Calculated properties

[PBE0] trigonal MgCd2SSe2 in P3m1, No. 156: atomic volume = 21.2 Å^3/atom